gaseous HfCp2Br⁺, singlet, cation of: bromobis(cyclopentadienyl)hafnium; ωB97X-D3(BJ); charge on the Hf atom from Hirshfeld population analysis (HPA) 0.68 e; net Hirshfeld charge per cyclopentadienyl (Cp) ligand 0.23 e; charge on the Br atom from Hirshfeld population analysis (HPA) -0.14 e
gaseous HfF(OH)3, name: fluorotrihydroxohafnium; ωB97X-D3(BJ); charge on the Hf atom from Hirshfeld population analysis (HPA) 0.92 e; charge on the F atom from Hirshfeld population analysis (HPA) -0.30 e; charge on each hydroxyl ligand (Hirshfeld) -0.21 e
gaseous HfCl3I⁺, doublet, cation of: trichloroiodohafnium; ωB97X-D3(BJ); charge on the Hf atom from Hirshfeld population analysis (HPA) 0.73 e; lowest Hirshfeld partial charge on any Cl atom -0.07 e; highest q_Hirshfeld among the Cl atoms -0.05 e; charge on the I atom from Hirshfeld population analysis (HPA) 0.47 e; Hirshfeld spin on Hf 0.01; lowest Hirshfeld spin population on a single Cl atom 0.00
gaseous Hf(iPr)Cl3, name: trichloro(isopropyl)hafnium; ωB97X-D3(BJ); charge on the Hf atom from Hirshfeld population analysis (HPA) 0.66 e; Hirshfeld charge q(iPr) -0.10 e; Hirshfeld charge per Cl atom -0.19 e
gaseous HfCp2(OMe)2⁺, doublet, cation of: bis(cyclopentadienyl)dimethoxohafnium; ωB97X-D3(BJ); charge on the Hf atom from Hirshfeld population analysis (HPA) 0.65 e; least positive Hirshfeld charge on one cyclopentadienyl ligand 0.18 e; most positive Hirshfeld charge on one cyclopentadienyl ligand 0.46 e; stockholder (Hirshfeld) charge per MeO ligand -0.14 e; Hirshfeld spin on Hf 0.01; lowest Hirshfeld spin population on one cyclopentadienyl ligand 0.17
gaseous Hf(vinyl)(OMe)3⁺, doublet, cation of: trimethoxo(vinyl)hafnium; ωB97X-D3(BJ); charge on the Hf atom from Hirshfeld population analysis (HPA) 0.92 e; net charge on the vinyl ligand from Hirshfeld population analysis 0.42 e; stockholder (Hirshfeld) charge per MeO ligand -0.12 e; Hirshfeld spin on Hf 0.08; sum of Hirshfeld atomic spin populations over the vinyl ligand 0.89; ρ_spin(Hirshfeld) per OMe ligand 0.01
gaseous Hf(OEt)⁺, singlet, cation of: ethoxohafnium; ωB97X-D3(BJ); charge on the Hf atom from Hirshfeld population analysis (HPA) 0.95 e; Hirshfeld charge on the ethoxy ligand 0.05 e
gaseous HfCl(NMe2)2⁺, singlet, cation of: chlorobis(dimethylamido)hafnium; ωB97X-D3(BJ); charge on the Hf atom from Hirshfeld population analysis (HPA) 0.97 e; charge on the Cl atom from Hirshfeld population analysis (HPA) -0.14 e; least positive Hirshfeld partial charge on a dimethylamido (NMe2) ligand 0.07 e; maximum Hirshfeld group charge q(NMe2) of an individual dimethylamido ligand 0.10 e